formula  symmetry  functional  theoretical energy gap [eV]
CaNiCu2  R3m  HISS  0.00